{"compound": "KFeGeO₄", "space_group": "P6₃", "method": "r2SCAN+U", "calculated minimum direct energy gap [eV]": 3.54}
{"compound": "Cd2VCl6", "space_group": "R-3", "method": "DFT (PBE)", "calculated minimum direct energy gap [eV]": 1.04}
{"compound": "TiMoBr₂Cl₄", "space_group": "C2", "method": "r2SCAN+U+rVV10", "calculated minimum direct energy gap [eV]": 1.87}
{"compound": "LiCaAs", "space_group": "P6₃/mmc", "method": "HSE06 hybrid DFT", "calculated minimum direct energy gap [eV]": 2.16}
{"compound": "Ac₂MgS₄", "space_group": "I-42d", "method": "HSE06 hybrid DFT", "calculated minimum direct energy gap [eV]": 3.03}